DFT results

crystal & symmetry & method & surface energy [J/m2] & experiment \\
\hline
VFe$_{2}$Be(111) surface & Fm-3m, #225 & DFT (r2SCAN) & 2.43 & - \\
LaPtSi(201) surface & P2$_{1}$3, #198 & DFT (r2SCAN) & 1.24 & - \\
HfMn$_{6}$Ge$_{6}$(10-11) surface & P6/mmm, #191 & RPBE & 1.36 & - \\
UMgPd$_{6}$(100) surface & P4/mmm, #123 & DFT (r2SCAN) & 1.61 & - \\
Hf$_{5}$Ge$_{3}$(10-12) surface & P6$_{3}$/mcm, #193 & DFT (PBEsol) & 1.97 & - \\
hexagonal close-packed Mg(0001) surface & - & r2SCAN+rVV10 & 0.69 & Mg (P63/mmc): mean surface energy 0.79 J/m² \\
Ca$_{3}$WO$_{6}$(10-1) surface & P2$_{1}$/c, #14 & DFT (r2SCAN) & 1.15 & - \\
TiBe$_{8}$Sn$_{7}$As$_{16}$(114) surface & I-4, #82 & DFT (r2SCAN) & 0.88 & - \\
Ti$_{2}$Pd$_{9}$Tl(001) surface & P4/mmm, #123 & DFT (r2SCAN) & 1.23 & - \\
HfMoO$_{4}$(010) surface & Cmmm, #65 & r2SCAN+rVV10 & 1.26 & - \\
Zn$_{15}$Be$_{16}$SnTe$_{32}$(211) surface & I-4m2, #119 & DFT (r2SCAN) & 0.47 & - \\
Hf$_{3}$Cu$_{4}$Si$_{2}$(20-21) surface & P-62m, #189 & DFT (r2SCAN) & 2.13 & - \\